Computed values

GGA-PBEsol predicts that the (001) surface of rock-salt AgCl (space group Fm-3m) (16.3 Å film) has a surface energy per unit area of 0.20 J/m².

vdW-DF-C09 gives the (1 1 0) surface plane of Fe-Co-Ni compound Fe2CoNi (space group P4/mmm) (5.1-Å-thick slab) a N(E) within ~0.2 eV of E_F of 1.247 states/eV per atom, a spin polarization near the Fermi level of -40.71 % and a maximum atom-resolved spin moment of 2.828 Bohr magnetons.

GGA-PBE predicts that Hf4ZnSi (hafnium zinc silicide) (space group I422) has a N(E) within ~0.2 eV of E_F of 1.028 states/eV per atom.

HSE06 hybrid DFT predicts that the (11-20) surface plane of 2H-LiNbS2 (space group P63/mmc) (8.3-Å-thick slab) has an ionisation energy of 4.42 eV.

SCAN predicts that Ti3NbSi8 (titanium niobium silicide) (space group Cm) has a N(E) within ~0.4 eV of E_F of 0.318 states/eV per atom.

DFT-LDA gives the (1 0 0) surface plane of FeB-type HfSi (10.2-Å-thick slab) an E_vac − E_F of 2.69 eV.

PBEsol+D3 gives MgCdZnTe3 (magnesium cadmium zinc telluride) (space group P3m1) a conduction-band effective mass of 0.08 m₀.

r2SCAN meta-GGA gives ordered Al0.125In0.125Ga0.75Sb (space group F-43m) a ρ of 5.358 g/cc, an average distance from each atom to its closest neighbor of 2.671 Å, a unit-cell edge length a of 12.39 Å, an average distance from Al to its 4 nearest neighbors of 2.688 Å and an average distance from In to its 4 nearest neighbors of 2.772 Å.

GGA-PBEsol gives neutral interstitial Ti in ordered Hf0.5Zr0.25Ti0.25O2 (space group P-42m) (24 atoms/cell) a maximum change in position of a host atom of 0.118 Å.

r2SCAN meta-GGA gives the (1 0 0) surface plane of ordered Ge0.8Si0.2 (space group C2/m) (17.1 Å layer with hydrogen surface passivation) (remark: doubtful: the cell's symmetry or starting geometry may have kept it from a lower structure) an ionisation energy of 4.55 eV.

PBE+D3 gives SiC2O6 (space group C222) (remark: doubtful: it includes the strain energy of another functional's geometry) a mixing energy relative to SiO2 and CO2 in the P6222 structure of -2.222 meV/atom.

GGA-PBE predicts that a neutral Hf vacancy (site 2 of 2) in Hf5ZrN6 (hafnium zirconium nitride) (space group P31m) (36 atoms/cell) has a N(E) within ~0.4 eV of E_F of 0.257 states/eV per atom.

PBE0 predicts that a neutral O vacancy (site 2 of 3) in TiSi3O8 (space group Cmmm) (24-atom cell) has a theoretical energy of the lowest unoccupied state relative to the highest occupied state of 2.786 eV.

GGA-PBE predicts that the (1 0 0) surface plane of Pd-Ni-Al-Bi compound PdNiAlBi (space group Pmn21) (8.3-Å-thick slab) has a surface energy per unit area of 0.93 J/m².

GGA-PBEsol gives AuAg3 (space group P63/mmc) an atomic volume of 16.7 Å3/atom.

GGA-PBEsol gives the (1 1 0) surface plane of Ru-Ni compound Ru3Ni (space group Pmmm) (8.6-Å-thick slab) a surface energy per unit area of 2.56 J/m².

GGA-PBEsol predicts that an In-for-Ni substitution in rock-salt NiO (1 out of 16) (remark: not the ground state) has a unit-cell edge length a of 4.168 Å, an average distance from the dopant site to its 6 nearest neighbors of 2.148 Å and an atomic volume change ΔΩ/Ω_0 of 4.061 %.

GGA-PBEsol predicts that the (0 0 1) surface plane of Ir-Rh-Al compound IrRh2Al3 (space group C2/m) (19.0-Å-thick slab) has a N(E) within ~0.2 eV of E_F of 0.261 states/eV per atom.

rev-vdW-DF2 predicts that a neutral C interstitial in ordered W0.5Mo0.5N (space group P3m1) (36-atom simulation cell, with respect to the elemental phases) (remark: doubtful: it includes the strain energy of another functional's geometry) has a ΔE_f of 1.14 eV.

MACE-MPA-0 (machine-learned potential) predicts that ordered Ba0.5Sr0.5Rh2Ge2 (space group C2/m) (remark: without LO-TO splitting) has a top zone-centre optical mode of 233 cm-1.

GGA-PBE gives the (100) surface of TiNbO4 (space group Cmmm) (13.2 Å film) a N(E) within ~0.2 eV of E_F of 0.470 states/eV per atom.

GGA-PBEsol gives the (0 1 0) surface plane of cotunnite-type BaH2 (8.2-Å-thick slab) an EA of 1.16 eV.

GGA-PBE predicts that a neutral Nb vacancy in a sheet of NbS2 (niobium sulfide) (36-atom host supercell, Nb-rich regime) has a ΔE_f of 3.87 eV.

GGA-PBEsol gives LaYCu2Sb4 (lanthanum yttrium copper antimonide) (space group P4mm) a unit-cell edge length a of 4.298 Å and a lattice parameter c of 9.959 Å.

WC predicts that Pt2AuAg (space group C2/m) (remark: doubtful) has an avg. Fermi velocity v_F of 6.343 10⁵ m/s.

r2SCAN meta-GGA gives a neutral Ga-on-In antisite defect in InGaS3 (indium gallium sulfide) (space group R3c) (40-atom simulation cell, with respect to the elemental phases) a ΔE_f of 0.36 eV.

r2SCAN meta-GGA predicts that the (0 0 1) surface plane of anti-rutile Ti2N (6.1-Å-thick slab) has a surface energy per unit area of 2.87 J/m².

MACE-MPA-0 (machine-learned potential) predicts that a neutral Co vacancy (site 4 of 4) in rhombohedral Th2Co17 (38-atom host supercell, Co-rich regime) has a ΔE_f of 1.38 eV.

MACE-MPA-0 (machine-learned potential) gives S substituting for Cl in Ca3AsCl3 (space group Pm-3m) (1 in 12) an energy of substitution of 1.01 eV.

vdW-DF2 gives GeBiSbTe4 (space group R3m) a theoretical maximum gap around the Fermi energy of 0.337 eV and a theoretical energy of the lowest unoccupied state relative to the highest occupied state of 0.337 eV. When GeBiSbTe4 (trigonal, R-3m) is measured, the band gap is 0.2 eV.

MACE-MPA-0 (machine-learned potential) gives the (0 0 1) surface plane of rock-salt PbTe (19.7-Å-thick slab) a surface energy per unit area of 0.15 J/m².

r2SCAN+D3(BJ) predicts that the (0 1 0) surface plane of Ag3O4 (silver oxide) (space group P21/c) (4.6-Å-thick slab) has a N(E) within ~0.2 eV of E_F of 0.727 states/eV per atom.